DFT results

crystal  symmetry  theory  remark  highest phonon wavenumber at q = 0 (without LO–TO splitting) [cm^-1]
Mg-Ir-Rh compound Mg6Ir2Rh  P-3m1  DFT-HSE06  without LO-TO splitting  352
CdSnAsSb  R3m  PET-OMat-S (machine-learned potential)  without LO-TO splitting  208